{"compound": "hexagonal BaPd2Au3(21-31) slab", "space_group": "No. 191", "method": "DFT (r2SCAN)", "surface energy per unit area [J m-2]": 1.06}
{"compound": "trigonal MoTeSe", "space_group": "No. 164", "method": "r2SCAN+rVV10", "theoretical density [g/cm^3]": 7.23, "E_hull (compound itself excluded from the hull) [meV/atom]": 30, "crystal binding energy relative to isolated atoms [eV/atom]": 4.21}